GaIr2RhSc4 (R-3m) by r2SCAN => volume per atom 17.1 Å³/atom